First-principles data

Task: estimate the PBEsol+DMFT at 600 K with a fixed double counting, paramagnetic result for LaN12NaSr4Ti4V2 in P4mm (double counting: fixed, bands: pbesol, kelvin: 600).
Answer: band gap of the paramagnetic state from DMFT 0.0 eV, DFT+DMFT mass enhancement factor 1.28, γ per formula unit (DMFT) 21.2 mJ/(mol K²), largest PM-state long-lived site magnetic moment along one axis calculated with DMFT 0.34 Bohr magnetons and largest instantaneous local magnetic moment along one axis from DMFT 1.68 Bohr magnetons

Task: estimate the r2SCAN meta-GGA result for Ca3Ge3O12V2 in Ia-3d.
Answer: density ρ 4.48 g/cm³, energy above the convex hull of competing phases -40 meV/atom and atomisation energy per atom 5.68 eV atom⁻¹

Task: estimate the r²SCAN+DMFT at 600 K with a fixed double counting, paramagnetic result for the Zr-Fe-Al compound Zr2Fe3Al in P63/mmc (double counting: fixed, bands: r2scan, kelvin: 600).
Answer: band gap of the paramagnetic state from DMFT 0.0 eV, largest PM-state long-lived site magnetic moment along one axis calculated with DMFT 0.83 Bohr magnetons and largest instantaneous local magnetic moment along one axis from DMFT 1.92 Bohr magnetons

Q: What does r²SCAN+U give for the copper cadmium oxide CuCd3O4 in Pm?
A: The shear modulus G is 21 GPa and the E is 59 GPa.

Q: What does r²SCAN+rVV10 give for PbBiO2Br in I4mm?
A: The mean atomic volume is 20 Å³/atom.

Task: estimate the r2SCAN meta-GGA result for a (01-18) slab of Hf-Co compound HfCo3 in R-3m.
Answer: WF 4.4 eV

Q: What does r²SCAN+rVV10 give for the lanthanum bismuth sulfide La2BiS5 in P21?
A: The net magnetic moment μ is 0.0 μB per atom.

Task: estimate the r²SCANh result for Li3Ag2Al5S10 in Pna21.
Answer: net magnetic moment μ 0.0 μB per atom

Q: What does r2SCAN meta-GGA give for TaRh3Si in Cmmm?
A: The density ρ is 12.20 g/cm³, the energy above the convex hull of competing phases is 167 meV/atom, the atomisation energy per atom is 6.39 eV atom⁻¹ and the DOS at the Fermi level is 0.33 per eV per atom.

Q: What does r2SCAN meta-GGA give for a (103) slab of Fe-Co-Rh compound Fe6CoRh2 in I4/mmm?
A: The WF is 4.1 eV.

Q: What does r2SCAN meta-GGA give for Sc3Co8Ni12P6 in Fm-3m?
A: The mean atomic volume is 11 Å³/atom.

Task: estimate the r²SCAN+U result for the (011) surface of TiV2O4 in Imma.
Answer: surface formation energy 1.6 J/m²

Task: estimate the HSE06 hybrid DFT result for the potassium bismuth rhenium oxide KBiRe2O6 in Pmn21.
Answer: calculated band gap 1.5 eV

Task: estimate the r²SCAN+rVV10 result for CO4Ti in Fdd2.
Answer: formation energy from the elements -2.3 eV atom⁻¹

Task: estimate the HSE06 hybrid DFT result for the magnesium manganese telluride MgMn2Te3 in Cmc21.
Answer: calculated band gap 3.2 eV

Q: What does ab initio molecular dynamics (r²SCAN, at a learned potential's melting point) give for the Sm-Pd-Al compound SmPd2Al2 in P4/nmm (temperature: melting, phases: both)?
A: The volume of the solid at the calculated melting point from ab initio molecular dynamics is 19.82 Å³/atom.

Q: What does r2SCAN meta-GGA give for Cr2PoTe2 in C2/c?
A: The net magnetic moment μ is 1.2 μB per atom.

Q: What does r²SCAN+rVV10 give for the magnesium tungsten selenide Mg2WSe5 in P1?
A: The mean atomic volume is 23 Å³/atom.

Q: What does PBEsol+DMFT at 600 K with a fixed double counting, paramagnetic give for the Sc-Nb-Mn-Be compound ScNb3Mn4Be4 in Pmm2 (double counting: fixed, bands: pbesol, kelvin: 600)?
A: The band gap of the paramagnetic state from DMFT is 0.0 eV, the DFT+DMFT mass enhancement factor is 1.40, the γ per formula unit (DMFT) is 40.2 mJ/(mol K²), the largest PM-state long-lived site magnetic moment along one axis calculated with DMFT is 0.71 Bohr magnetons and the largest instantaneous local magnetic moment along one axis from DMFT is 2.18 Bohr magnetons.

Q: What does r2SCAN meta-GGA give for a (102) slab of barium manganese hafnium oxide Ba4Mn2Hf2O11 in P42/mmc (remark: may be polar)?
A: The surface formation energy is 1.2 J/m².

Task: estimate the r2SCAN meta-GGA result for the Y-Mn-Co compound YMn2Co in P-1.
Answer: formation energy from the elements -0.1 eV atom⁻¹

Task: estimate the r2SCAN meta-GGA result for the Ba-Ni-Al compound BaNi2Al in Cmme.
Answer: density ρ 4.79 g/cm³, energy above the convex hull of competing phases 47 meV/atom, atomisation energy per atom 4.07 eV atom⁻¹ and DOS at the Fermi level 0.56 per eV per atom

Q: What does DFT (PBEsol) give for the Cu-Au-Ga-Al compound CuAuGa2Al2 in P4mm (compare: mixture)?
A: The volume V from the PBE functional revised for solids (PBEsol) is 16.95 Å³/atom and the E_f (PBEsol) is -0.245 eV atom⁻¹.

Task: estimate the r²SCAN+U result for the strontium nickel oxide SrNi4O8 in R-3m.
Answer: bulk modulus B0 102 GPa

Q: What does r²SCAN+rVV10 give for the titanium manganese gold phosphide TiMnAuP in P21/m?
A: The mean atomic volume is 14 Å³/atom.

Q: What does r²SCAN+rVV10 give for the copper indium antimonide Cu3In2Sb4 in P4/mmm?
A: The net magnetic moment μ is 0.0 μB per atom.

Q: What does r2SCAN meta-GGA give for Ba4Gd3Y5O15 in Pm?
A: The shear modulus G is 56 GPa and the E is 145 GPa.

Q: What does r²SCAN+rVV10 give for SnSb2O7 in C2/c?
A: The formation energy from the elements is -1.6 eV atom⁻¹.

Task: estimate the r²SCAN+rVV10 result for a (110) slab of Na-Hg-Sn compound Na2HgSn in Cmcm.
Answer: surface formation energy 0.4 J/m²

Task: estimate the r2SCAN meta-GGA result for the tantalum niobium oxide TaNb2O5 in P-1.
Answer: formation energy from the elements -2.7 eV atom⁻¹

Task: estimate the r2SCAN meta-GGA result for the gallium carbide Ga8C in P21/m.
Answer: mean atomic volume 18 Å³/atom

Q: What does r²SCAN+U give for the calcium titanium oxide Ca4TiO5 in R-3?
A: The mean atomic volume is 13 Å³/atom.